HSE06 hybrid DFT gives a technetium-on-hafnium substitution in m-hafnium(IV) oxide (total magnetic moment 1 μB for q = -2 and 0 μB for q = -3) (remark: one charge is never the lowest (negative U); a lower electronic state was found; such energies were too low in their lab check) a vertical photoionization energy for electron emission from charge state -3 of 1.82 eV.